Calculated properties

low-density amorphous structure of InGaZnO4 at 5.24 grams per cubic centimetre, O atom (bonded to 1 Ga and 3 Zn; 3.20 Å from the defect) at an O vacancy (charge 0; the missing O was bonded to 1 Ga and 2 Zn; nearest metals Zn at 1.4 Å, Zn at 1.6 Å, Ga at 1.6 Å, Zn at 3.5 Å and Ga at 3.6 Å) by DFT-r2SCAN (remark: not checked against measurements; a learned potential made the glass; with the core hole its sign may differ) → initial-state O 1s binding-energy shift (relative to its element's mean in the defect-free film) 0.26 eV, initial-state O 1s binding-energy shift (relative to the same atom without the defect) -0.01 eV